{"formula": "AlScO₃", "sg": "#8", "xc": "PBEsol", "average distance from the Sc site to its first coordination shell [Å]": 2.032}